{"compound": "orthorhombic Co1 Fe14 Ge1", "space_group": "Cmmm, no. 65", "system": "neutral iron vacancy (site 3 of 6), relative to the pure elements, supercell of 32 atoms", "method": "r²SCAN", "formation energy [eV]": 2.34}
{"compound": "Cr4AuGaC2", "space_group": "P-6m2", "system": "neutral C vacancy, 32-atom cell, from the pure elements", "method": "GAM", "remark": "doubtful: it includes the strain energy of another functional's geometry", "formation energy [eV]": -0.33}